formula  symmetry  theory  result
Fe4BSb2  I4/mcm  r2SCAN  crystal density 7.88 g/cm³; formation energy ΔEcp relative to the most competing phases 132 meV/atom; cohesive energy Ec 4.25 eV atom⁻¹; density of states at the Fermi level 0.58 per eV per atom
Ni4PtO6  Fddd  r2SCAN+U  crystal density 7.80 g/cm³; formation energy ΔEcp relative to the most competing phases 63 meV/atom
MgMnW3N5  R3m  r2SCAN  crystal density 11.66 g/cm³; formation energy ΔEcp relative to the most competing phases 69 meV/atom; cohesive energy Ec 5.99 eV atom⁻¹; density of states at the Fermi level 0.14 per eV per atom
NaCu2SbSe4  I-42m  r2SCAN+rVV10  crystal density 4.92 g/cm³; formation energy ΔEcp relative to the most competing phases 80 meV/atom; cohesive energy Ec 3.26 eV atom⁻¹